Simulation summary

gaseous YH2(OH)⁺, doublet, rearranged, cation of: dihydrido(hydroxo)yttrium
functional: ωB97X-D3(BJ)
net Hirshfeld charge on the Y atom: 1.03 e
Hirshfeld spin population ρ_spin(Y): 0.97

EtOH adsorbed on bare monoclinic ZrO2(-111), coverage 0.75 per nm², intact
functional: RPA@PBEsol//r2SCAN+rVV10
remark: not checked against measurements
adsorption energy, defined as E(adsorbate/surface) − E(surface) − E(free adsorbate): -1.29 eV

removal of CO from gaseous W(CO)(PH₃) to leave W(PH₃)
functional: B2GP-PLYP-D3(BJ)//ωB97X-D3(BJ)
remark: not checked against measurements; a ground state's spin is unsure
BDE(0 K): 2.03 eV

GaN (gallium mononitride) [P6₃mc], Cr on Ga's site at the threading edge (a-type) dislocation, Burgers vector 1/3⟨11-20⟩, line along [0001], glide plane (1-100), core structure: 5/7 ring, one defect per 10.4 Å of line
functional: DFT (r2SCAN)
remark: this method missed its lab check in Si
binding energy of the defect to the dislocation, positive for attraction, Fermi level 51% of the way from VBM to CBM, charge state 0 at the core vs +1 in the bulk: 0.88 eV
binding energy to the dislocation in charge state +1 (positive = attractive): 0.80 eV
binding energy to the dislocation in charge state 0 (positive = attractive): 1.49 eV

Al vacancy on Al-terminated θ-CuAl2(001), ideal cut, lowest-energy termination
functional: DFT-PBEsol
remark: not checked against measurements
300 °C effective formation energy referred to the bulk crystal at stoichiometry: 0.73 eV

rutile polymorph of TiO₂, (001) film at -1% biaxial strain, space group P42/mnm, the ideal rutile cell's axes a ≤ b
functional: DFT-PBEsol
remark: the same calculation in r2SCAN+rVV10 missed its lab check; r2SCAN+rVV10 missed a lab check of how strain shifts anatase's soft mode; undoped rutile TiO2 comes out much too soft
soft-mode frequency ωs in the a direction: 109 cm^-1
soft-mode frequency along the b axis: 109 cm^-1
soft-mode frequency (E ∥ c): 85 cm^-1
Δε_soft/ε_ion along a: 0.98
Δε_soft/ε_ion along b: 0.98
soft-mode fraction of the ionic dielectric tensor component ε_ion,cc: 1

β-Si₃N₄(0001) with NH₂ and NH coverages of 6.0 and 6.0 nm⁻², etch step (*N)2(*NH)SiF + NH3(g) → (*N)2SiF(NH2)···*NH2 (NH3 adding across the Si-N back bond (to *NH)), 1.50 nm² cell
functional: rev-vdW-DF2//r2SCAN+rVV10
remark: r2SCAN+rVV10 missed its lab check on barriers; a higher saddle may lie on the way
E(TS) − E(adsorbed reactants): 2.17 eV
transition state energy ETS referenced to the free reactants: 1.86 eV
Ea,rev: 0.56 eV

gas-phase dissociative ionization e⁻ + BEt3 → BEt2 + C2H5⁺ + 2 e⁻
functional: B2GP-PLYP-D3(BJ)//ωB97X-D3(BJ)
remark: not checked against measurements
thermochemical onset at 0 K: 12.24 eV